DFT results

Task: estimate the r2SCAN result for a gallium atom occupying a silicon lattice site in TiSi₂ (No. 70) (with a the shortest axis and c the longest) (remark: not checked against measurements).
Answer: formation energy relative to that of Ga's most stable site (extreme Ti-rich limit, where a native defect costs no energy) 0.00 eV, formation energy relative to that of Ga's most stable site (extreme Si-rich limit, where a native defect costs no energy) 1.15 eV and formation energy relative to that of Ga's most stable site (chemical potentials midway between their two extremes) 0.00 eV